alpha-Al2O3 (R-3c), N on O's site next to a vacancy of Al, charge -1, spin 1/2, about C1 symmetry, nucleus: Al with 6 O at 1.84 to 1.96 Å, 2.72 Å from the atom with the most spin by PBEsol on HSE06 geometries → aluminum-27 nuclear quadrupole coupling eQV_zz/h 3.31 MHz, Voronoi spin population of the atom 0.011 electrons
wurtzite aluminum nitride, vacant nitrogen site, charge +2, spin 1/2, about C3v symmetry, nucleus: Al with 4 N at 1.87 to 1.92 Å, 2.97 Å from the atom with the most spin, mean of 6 alike by DD-PBE0 on HSE06 geometries (remark: the sign means little, as η is near 1) → aluminum-27 nuclear quadrupole coupling eQV_zz/h 3.20 MHz